Simulation summary

When the bound Br–vacancy pair, with the vacancy on the Si site, in titanium disilicide (#63) (lowest-energy Si site, Br coordinated by 4 Ti and 8 Si) is calculated with DFT (r2SCAN) (remark: not checked against measurements; the lowest interstitial has a host atom off its site, which may take a high barrier to reach; includes the vacancy's move to another kind of site), the binding energy of interstitial Br to the vacancy (positive if they attract, without zero-point energy) is 4.96 eV and the binding energy of interstitial Br to the vacancy (positive if they attract, with zero-point energy) is 4.96 eV.

When the bound Br–vacancy pair, with the vacancy on the N site, in hafnium nitride (#225) (Br with 6 Hf and 12 N neighbors) is calculated with PBEsol on rescaled r²SCAN geometries (remark: not checked against measurements; the small cell strains the interstitial, raising its energy), the binding energy of interstitial Br to the vacancy (positive if they attract, without zero-point energy) is 6.08 eV and the binding energy of interstitial Br to the vacancy (positive if they attract, with zero-point energy from r2SCAN) is 6.08 eV.